{"formula": "HfVS₄", "sg": "C2/m", "case": "lattice fixed to that of HfSnS₄", "xc": "r2SCAN+D3(BJ)", "electronic density of states near the Fermi level (within about 0.2 eV) [states/eV per atom]": 0.449, "spin polarization ratio near the Fermi energy [%]": 85.10, "maximum local spin moment [μ_B]": 1.328}
{"formula": "Hf₃Nb₂Pt", "sg": "Cmmm", "case": "lattice fixed to that of Ta₃Nb₂Pt", "xc": "PBEsol", "electronic density of states near the Fermi level (within about 0.2 eV) [states/eV per atom]": 1.123}
{"formula": "Y₃PdAg₂", "sg": "P4/mmm", "xc": "WC", "electronic density of states near the Fermi level (within about 0.2 eV) [states/eV per atom]": 0.789}
{"formula": "TiPt₃Zn₂", "sg": "P4/mmm", "xc": "PBEsol", "electronic density of states near the Fermi level (within about 0.2 eV) [states/eV per atom]": 0.571}
{"formula": "MgCdNi₄Ga₂", "sg": "Cmmm", "xc": "HSE06", "electronic density of states near the Fermi level (within about 0.2 eV) [states/eV per atom]": 0.420}
{"formula": "TiZnCd₂In₃", "sg": "C2/m", "xc": "r2SCAN+rVV10", "electronic density of states near the Fermi level (within about 0.2 eV) [states/eV per atom]": 0.340}
{"formula": "TiTaSe₄", "sg": "C2/m", "xc": "rev-vdW-DF2", "electronic density of states near the Fermi level (within about 0.2 eV) [states/eV per atom]": 0.465}
{"formula": "Zn4NiAgGa2", "sg": "P4/mmm", "xc": "HISS", "electronic density of states near the Fermi level (within about 0.2 eV) [states/eV per atom]": 0.237}
{"formula": "InAl2Ga2N3As2", "sg": "Cm", "xc": "OFR2", "electronic density of states near the Fermi level (within about 0.2 eV) [states/eV per atom]": 0.044}
{"formula": "LaNiRuSn2", "sg": "P4/nmm", "xc": "HSE06", "electronic density of states near the Fermi level (within about 0.2 eV) [states/eV per atom]": 0.407}
{"formula": "HfTi₅Ga₄", "sg": "P4/m", "xc": "SCAN", "electronic density of states near the Fermi level (within about 0.2 eV) [states/eV per atom]": 1.045}
{"formula": "Sr4AuAg3", "sg": "Pmm2", "case": "on the lattice of Sr4AuZn3", "xc": "HSE12", "electronic density of states near the Fermi level (within about 0.2 eV) [states/eV per atom]": 0.434}
{"formula": "Ti₂Pd₃Au₄", "sg": "C2/m", "xc": "PBEsol", "electronic density of states near the Fermi level (within about 0.2 eV) [states/eV per atom]": 0.434}
{"formula": "Nb2NiSb", "sg": "P21/m", "xc": "r2SCAN", "electronic density of states near the Fermi level (within about 0.2 eV) [states/eV per atom]": 0.731, "shear modulus (VRH average) [GPa]": 46.11, "isotropic Young's modulus in the Voigt–Reuss–Hill (VRH) scheme [GPa]": 126.9, "polycrystalline Poisson's ratio ν (Hill average)": 0.376, "longitudinal acoustic velocity (polycrystalline average) [km s⁻¹]": 5.129, "isotropic aggregate V_S [km s⁻¹]": 2.290}
{"formula": "ScPt6Ga", "sg": "P4/mmm", "xc": "HSE06", "electronic density of states near the Fermi level (within about 0.2 eV) [states/eV per atom]": 0.496, "shear modulus (VRH average) [GPa]": 81.55, "isotropic Young's modulus in the Voigt–Reuss–Hill (VRH) scheme [GPa]": 218.6, "C11 [GPa]": 311.9, "C12 [GPa]": 183.9, "C13 [GPa]": 186.9}
{"formula": "Ba₂IrO₆", "sg": "Fm3̄m", "case": "(110) plane strained biaxially by +3%", "xc": "HISS", "remark": "doubtful: the cell isn't fully relaxed", "electronic density of states near the Fermi level (within about 0.2 eV) [states/eV per atom]": 0.436, "strain energy E_s [meV/atom]": -0.311, "average in-plane stress (σ_xx + σ_yy)/2 (tensile > 0) [GPa]": 2.697}
{"formula": "Ta2GaC MAX phase", "sg": "P63/mmc", "xc": "r2SCAN", "electronic density of states near the Fermi level (within about 0.2 eV) [states/eV per atom]": 0.360}
{"formula": "BaPbAsCl", "sg": "Pmm2", "xc": "LDA (VWN)", "electronic density of states near the Fermi level (within about 0.2 eV) [states/eV per atom]": 0.307}
{"formula": "Y₃RuSn₃Ge₂", "sg": "P6̄2m", "case": "+1.5% strain along [11̄00], no Poisson relaxation", "xc": "r2SCAN", "electronic density of states near the Fermi level (within about 0.2 eV) [states/eV per atom]": 0.510, "strain energy E_s [meV/atom]": 0.774, "σ (uniaxial, tension positive) [GPa]": 0.886}
{"formula": "AuSn₄InSb₄", "sg": "P2", "case": "under 6 GPa pressure", "xc": "MGGAC", "electronic density of states near the Fermi level (within about 0.2 eV) [states/eV per atom]": 0.435}
{"formula": "Ge₂Ga₂Te₅", "sg": "P3̄m1", "case": "(0001) plane strained biaxially by -1%", "xc": "rev-vdW-DF2", "electronic density of states near the Fermi level (within about 0.2 eV) [states/eV per atom]": 0.387, "average in-plane stress (σ_xx + σ_yy)/2 (tensile > 0) [GPa]": -0.732}
{"formula": "CoN", "sg": "F4̄3m", "xc": "HSE06", "electronic density of states near the Fermi level (within about 0.2 eV) [states/eV per atom]": 0.569, "Fermi-surface average of v_F [10⁵ m/s]": 6.161}
{"formula": "CsCl-type ThBi", "xc": "PBEsol", "electronic density of states near the Fermi level (within about 0.2 eV) [states/eV per atom]": 1.069, "Fermi-surface average of v_F [10⁵ m/s]": 3.813, "shear modulus (VRH average) [GPa]": 31.27, "isotropic Young's modulus in the Voigt–Reuss–Hill (VRH) scheme [GPa]": 83.23, "C11 [GPa]": 112.7, "C12 [GPa]": 66.81}
{"formula": "FePdNi2N", "sg": "P4/mmm", "xc": "TM", "electronic density of states near the Fermi level (within about 0.2 eV) [states/eV per atom]": 0.745, "spin polarization ratio near the Fermi energy [%]": -49.71, "maximum local spin moment [μ_B]": 2.839}